Calculated properties

a-InGaZnO (In:Ga:Zn = 2:1:3), O atom (bonded to 3 In and 1 Zn; 3.52 Å from the defect) at an O vacancy (charge +2; the missing O was bonded to 2 In and 1 Zn; nearest metals Zn at 2.3 Å, In at 2.3 Å, In at 2.8 Å, In at 3.1 Å and In at 3.2 Å) / HSE06 on r2SCAN geometries (remark: such values missed their lab check; a learned potential made the glass) / ¹⁷O NMR quadrupolar coupling parameter C_Q: -3.34 MHz
reaction WOCl4* → WCl4* + O* on Si-terminated tetragonal WSi2(112) precovered with 3.2 N(CH3)2 per nm², simulation cell of 1.24 nm² in the surface plane / rev-vdW-DF2 (remark: this method missed its lab check on clean surfaces' barriers; the barrier may be far too high, as the path may not begin at the reactant's lowest pose; the surface itself rearranges; the path may rise further; only an estimate, as no saddle converged) / transition-state energy relative to the adsorbed reactant: 1.54 eV
rutile tin dioxide, Zn incorporated on the Sn sublattice, total magnetic moment 2 μB for q = 0 and 1 μB for q = -1 / HSE06 (remark: the same atoms are lower as another defect) / generalised configuration coordinate offset ΔQ between the 0 and -1 charge states: 3.34 amu^½ Å / maximum atomic displacement between charge states 0 and -1: 0.18 Å
Co(CH2CHCH2)(CO)3* → Co(CH2CHCH2)(CO)2* + CO* on I-precovered, Si-terminated CoSi2(111) (6.1 I/nm²), simulation cell of 1.49 nm² in the surface plane / r2SCAN+rVV10//rev-vdW-DF2 (remark: the same calculation in rev-vdW-DF2 missed its lab check on clean surfaces' barriers; the barrier may be far too high, as the path may not begin at the reactant's lowest pose; the layer rearranges into a higher form than its reference, and a lower one may exist; the search may have missed a lower arrangement of the layer; no saddle was found on the path; it binds differently on the clean surface) / change in energy of the proposed path's highest point on going from the clean to the covered surface, both measured from the gas: 0.32 eV
wurtzite AlN (P63mc), B on Al's site next to Be on Al's site, charge 0, spin 1/2, about C1 symmetry / HSE06 / N↑ − N↓ summed over all Al atoms: 0.01 electrons / N↑ − N↓ summed over all B atoms: -0.01 electrons / N↑ − N↓ summed over all Be atoms: 0.01 electrons / N↑ − N↓ summed over all N atoms: 0.99 electrons
alpha-quartz silica, Ge incorporated on the Si sublattice adjacent to Sn incorporated on the Si sublattice, charge -1, spin 1/2, about C1 symmetry, nucleus: Si with 4 O at 1.58 to 1.63 Å, 3.34 Å from the atom with the most spin / DD-PBE0 on HSE06 geometries (remark: a lower, rearranged state exists) / local spin population from Voronoi analysis: 0.003 electrons
CH2CHCH2* on Si-terminated PtSi(011) (b < a < c) at a preadsorbed Si coverage of 15.8 nm⁻², simulation cell of 1.58 nm² in the surface plane / rev-vdW-DF2 (remark: the surface itself rearranges; the search may have missed a lower arrangement of the layer) / closest C(ads)–Si(surf) contact: 1.92 Å / longest intra-adsorbate C-H bond length: 1.11 Å / C–C bond length in the adsorbate: 1.54 Å
Al2SiO5-on-GaN heterostructure with (0001) substrate orientation, interstitial H (charge -1; 4.9 Å into the GaN from the interface at the N face (000-1) of GaN; nearest its centre are H at 0.0 Å, Ga at 1.8 Å and Ga at 1.8 Å) in a stack / PBEsol on HSE06 geometries (remark: atoms' shifts narrowly missed their lab check; one small model of the interface) / defect-induced initial-state Ga 2p binding-energy shift averaged over 2 atoms 2.7 Å from the defect center: -0.34 eV / defect-induced initial-state Ga 2p binding-energy shift averaged over 2 atoms 3.7 Å from the defect center: -0.42 eV / defect-induced Ga 2p core-level binding-energy shift without final-state effects, for an individual atom 3.8 Å from the defect centre: -0.43 eV / defect-induced N 1s core-level binding-energy shift without final-state effects, for an individual atom 3.8 Å from the defect centre: -0.41 eV
(111) face of bare rhodium, ordered monolayer of the amine C12H27N (R-NH2 → RNH2*, R = dodecyl), coverage 4.02 molecules nm⁻², 1 per surface cell / optB88-vdW on rev-vdW-DF2 geometries (remark: not checked against measurements; noisy by about 0.05 eV) / work function of the bare surface: 5.46 eV
F⁻ attack on a WO2(OH)-OWO2OH cluster representing WO3 with W–O bond rupture in aqueous medium, +1 explicit H₂O, etchant 1 mol/L, metal coordinates the incoming group first / ωB97M-V/C-PCM//B3LYP-D4 (remark: this method missed its lab check; the change with temperature is unreliable; rough, as its top isn't a saddle; the metal has fewer neighbors than in many solids, so may react far more easily than its film; the metal may hold too few waters; with so few waters the barrier may be far off; ωB97M-V's barriers on metals are below measured ones; forms with a further bridge, which can be much lower, were left out) / lg(k/s⁻¹) per bond from Eyring theory at 80 °C and c(etchant) = 1 mol/L: 6.7
Mo at the Σ3 (112)[1-10] symmetric tilt grain boundary in fcc Cu, substituting for Cu, 6.39 solute atoms per nm² / r2SCAN / closest Mo-Mo approach: 2.53 Å / minimum Mo-Cu distance: 2.61 Å / Bader charge on the molybdenum solute: 0.46 e / dilation normal to the GB plane relative to the clean GB: 0.17 Å
normal Si–Si bond plus one extra O atom near the interface of SiO2 with strain-relaxed Si0.25Ge0.75(001), depth in Si0.25Ge0.75 = 0.7 Å, relative to interface 2 / HSE06 (remark: one site in one model) / total spin magnetisation in charge state 0: 0.00 μ_B / closest-neighbor bond length of the O atom, to Si, charge state 0: 1.622 Å / IAO charge of the O atom, charge state 0: -0.92 e
reaction Ir(CH2CHCHCH2)Cp(g) + 1/2 CH3CH(CH3)OH(g) → Ir(s) + CpH(g) + CH2CHCHCH2(g) + 1/2 CH3C(CH3)O(g) / optB88-vdW//rev-vdW-DF2 (remark: this method missed its lab check, putting depositions too far uphill) / electronic contribution to the reaction energy: -0.38 eV / reaction free energy ΔG(T = 200 °C, p_i = 1 bar for each gas): -1.40 eV / reaction free energy ΔG(T = 300 °C, p_i = 1 bar for each gas): -1.60 eV / reaction free energy ΔG(T = 400 °C, p_i = 1 bar for each gas): -1.79 eV
wz-ZnO alloyed with Se at an anion fraction of 2.08%, σ = 0, Zn48O47Se cell, lowest unconstrained +P → −P path found for 48 f.u. / HSE06 on r2SCAN+rVV10 geometries (remark: not checked against measurements) / transition-state energy for polarization switching, relative to the initial polar state: 50.7 meV per formula unit
antimony telluride, Sb knock-on, tetradymite-type (R-3m), 6-fold Te coordination of the PKA, 140 atoms, 0 K, r2SCAN+rVV10 lattice constants, PKA direction [-0.38 -0.62 1 0.15] in four-index hexagonal notation, 31° from the nearest PKA→neighbour bond vector, passing 1.5 Å from the Te atom 2.6 Å along its path / r2SCAN molecular dynamics (remark: not checked against measurements) / E_stored (relaxed defects, E_PKA = 7.57 eV): 1.10 eV / E_stored (relaxed defects, E_PKA = 8.29 eV): 1.11 eV
aqueous reaction in which a water molecule, assisted by H3PO4, cleaves the Ge-H bond of GeH3-H, with 3 extra water molecules treated explicitly, 1 mol L⁻¹ etchant, direct pathway involving no adduct / ωB97M-V/C-PCM//B3LYP-D4 (remark: this method missed its lab check) / Gibbs energy change ΔG for forming the prereaction complex from the separated reactants at 25 °C: 39.1 kJ mol⁻¹ / ΔG(separated reactants → TS) at 25 °C for Ge–H rupture accompanied by Ge–O formation and 2 H transfers: 185.7 kJ mol⁻¹ / relative free energy of the product complex (PC) at 25 °C, with the sum of the isolated reactants set to zero: 29.2 kJ mol⁻¹
perovskite BaTiO3 with 4 K at Ba sites and 4 Ta at Ti sites among 8 formula units, single SQS, relaxed to zero stress / LDA (remark: not checked against measurements) / E_form from 0.5 perovskite-type BaTiO3 and 0.5 perovskite-type KTaO3: 71.0 meV per formula unit
ferroelectric orthorhombic hafnium oxide, Si incorporated on the Hf sublattice, total spin moment of 0 μB in the 0 charge state and 1 μB in the -1 charge state, with a metastable structure in the 0 charge state / r2SCAN (remark: from an extrapolated curve; such values missed their lab check) / Franck–Condon relaxation energy in charge state -1 after a vertical transition from charge state 0: 1.64 eV / dimensionless Huang–Rhys coupling constant S for the defect relaxing in charge state -1 from its charge 0 geometry: 58
C-type scandium oxide, Al interstitial, ground-state configuration along the migration path / PBEsol (remark: a rival form or path lies close; not checked against measurements) / lowest principal value of the force dipole tensor at defect charge q = +3, Fermi level at the top of the valence band (positive when it dilates the crystal): 16.1 eV / middle eigenvalue of the elastic dipole tensor, charge state +3, E_F at the valence band maximum (positive for lattice expansion): 17.4 eV / P_1 in the +3 charge state for E_F = E_v (elastic dipole principal values ordered P_1 ≥ P_2 ≥ P_3, positive for dilatation of the crystal): 20.0 eV
interstitial O in a non-crystalline In-Ga-Zn mixed oxide (In:Ga:Zn = 4:1:1 by moles of metal), at a site where it rests at charge 0 as a peroxide ion, with O bonded to Ga at 2.00 Å, In at 2.26 Å, Zn at 2.30 Å, and O bonded to Zn at 1.99 Å, Ga at 2.03 Å, In at 2.28 Å / r2SCAN (remark: a learned potential made the glass; not checked against measurements, and a related check on crystals missed; one site in one model; includes a lasting rearrangement of the glass) / (0/−2) thermodynamic transition level above the valence band edge: 0.48 eV
NbBr5 + SiH2I2 → NbBr4I + SiH2BrI (gas-phase ligand exchange) / r2SCAN-D4//ωB97X-D3(BJ) (remark: not checked against measurements) / Δ_rH(298 K): -0.6 kJ mol⁻¹
indium gallium oxide (amorphous, 1 In per 5 Ga), O atom (neighbours Ga at 1.85 Å (which has 4 O), Ga at 1.91 Å (4 O), Ga at 1.96 Å (4 O); 2.23 Å from the defect) at an O vacancy (charge +2; the missing O was bonded to 3 Ga; nearest metals Ga at 1.8 Å, Ga at 2.3 Å, Ga at 2.4 Å, Ga at 2.5 Å and In at 3.5 Å) / r2SCAN with a full core hole (remark: such values missed their lab check; a learned potential made the glass) / chemical shift of the O K absorption edge onset vs. the same atom with the defect absent: 0.24 eV / change in oxygen K-edge X-ray absorption centroid energy from that of the same atom without the defect: -0.15 eV
silver (No. 225), Co on a lattice site / PBEsol on r2SCAN geometries (remark: not checked against measurements) / heat of solution of Co from bulk cobalt: 1.51 eV
indium gallium oxide (amorphous, 1 In per 2 Ga), In atom (bonded to 5 O; to 6 O without the defect; 3.54 Å from the defect) at an O vacancy (charge 0; the missing O was bonded to 2 Ga; nearest metals Ga at 1.6 Å, Ga at 1.7 Å, Ga at 2.6 Å, In at 3.3 Å and In at 3.5 Å) / r2SCAN (remark: such values missed their lab check, which had only other elements; a learned potential made the glass) / C_Q(¹¹⁵In): 287 MHz / asymmetry η_Q of the quadrupole coupling tensor: 0.22